Computed values

Q: What does hybrid DFT (HSE06) give for Sn on Ga's site next to interstitial H in zinc-blende GaAs (space group F-43m) (charge +1, spin 1/2, about C3v symmetry, nucleus: H with 1 As at 1.56 Å, part of the defect, 4.51 Å from the atom with the most spin) (remark: this charge is never the stable one)?
A: The isotropic ¹H hyperfine coupling a is 289 MHz, the axial ¹H hyperfine coupling b (A∥ = a + 2b) is -0.48 MHz, the net spin on the atom (in its Voronoi cell) is 0.137 electrons, the net s spin on the atom (in its PAW sphere) is 0.075 electrons and the net p spin on the atom (in its PAW sphere) is -0.001 electrons.